DFT results

* a single Au adatom on Al(111) under 1.5% of biaxial tension: r2SCAN+rVV10 nearest Al neighbor distance in the transition-state geometry of the most favorable hop 2.42 angstrom, saddle-point height over the outermost atom of the clean surface, lowest-energy hopping path 1.66 angstrom, q_Bader(TS), lowest-barrier hop -1.59 e, magnitude of the Hirshfeld atomic spin population N↑ − N↓ of the adatom at the easiest hop's saddle point 0.00 μB